| Compound | Case | Theory | Remark | Result |
|---|---|---|---|---|
| amorphous InGaZnO4 | Zn atom (bonded to 5 O; to 4 O without the defect; 3.25 Å from the defect) at an O vacancy holding one H (charge -1; as H on metal; the missing O was bonded to 1 In and 2 Ga; nearest metals Ga at 1.5 Å, Zn at 1.6 Å, Zn at 2.3 Å, Ga at 2.5 Å and Ga at 3.0 Å) | r2SCAN | such values missed their lab check; a learned potential made the glass; metals trap two of the electrons, and in HSE06 such forms are almost never as stable as charge +1 | electric quadrupole interaction constant C_Q(⁶⁷Zn) 15.6 MHz; η_Q 0.84 |
| amorphous In-Ga-Zn oxide (In:Ga:Zn = 4:2:3) | Zn atom (bonded to 4 O; 3.76 Å from the defect) at interstitial H (charge +1; as a hydroxyl; nearest metals Ga at 2.4 Å, In at 2.7 Å, Ga at 2.8 Å, In at 2.8 Å and In at 2.8 Å) | LAK on r2SCAN geometries | such values missed their lab check; a learned potential made the glass | electric quadrupole interaction constant C_Q(⁶⁷Zn) -22.5 MHz |
| amorphous In-Ga-Zn oxide (In:Ga:Zn = 1:1:4) | Zn atom (bonded to 4 O at 1.86 to 2.08 Å), defect-free, quenched sample 1 | r2SCAN | such values missed their lab check; a learned potential made the glass | electric quadrupole interaction constant C_Q(⁶⁷Zn) -24.7 MHz; η_Q 0.85 |
| amorphous oxide of In and Zn in the atomic ratio 1:3 | Zn atom (bonded to 4 O; 2.44 Å from the defect) at interstitial H (charge -1; as a hydroxyl; nearest metals Zn at 2.2 Å, Zn at 2.4 Å, Zn at 2.4 Å, Zn at 2.4 Å and Zn at 2.4 Å) | LAK on r2SCAN geometries | such values missed their lab check; a learned potential made the glass; it may ionize in a larger cell; metals trap two of the electrons, and in HSE06 such forms are almost never as stable as charge +1; the sign means little, as η is near 1 | electric quadrupole interaction constant C_Q(⁶⁷Zn) -23.4 MHz |